Simulation summary

H-covered 2×2 GaN(0001) with adsorbed N adatoms, neutral Mg atom on Ga's site, surface cell area 1.05 nm² by RPBE//r2SCAN+rVV10 (remark: r2SCAN+rVV10 missed its lab check; the polar slab has an unscreened field) => ΔE_seg from the 5th to the 3rd atomic layer (negative favours segregation) -0.57 eV
H-covered 4H-SiC(000-1), neutral S atom on C's site, 0.98 nm² cell by RPBE//r2SCAN+rVV10 (remark: r2SCAN+rVV10 missed its lab check; includes a rearrangement of the surface) => segregation energy from the fifth atomic layer to the third atomic layer (negative if favourable) -0.17 eV